{"compound": "trigonal GaIn2As3", "space_group": "P3m1", "system": "Sb substitutional on As (site 2 of 6), sublattice concentration 1/18", "method": "PBE", "remark": "doubtful: it includes the strain energy of another functional's geometry", "substitutional energy [eV]": 0.42}